DFT results

When V_O in low-density a-InGaZnO4 (5.53 g/cm³) (sample #4 (168 atoms), Fermi level at the CBM, relative to ½O2) is calculated with HSE06 (relaxed in HSE06) (remark: a learned potential made the glass; not checked against measurements; corrected for the glass's own relaxation), the formation energy E^f[X^q] of the lowest-energy site, q = +2 is 2.71 eV.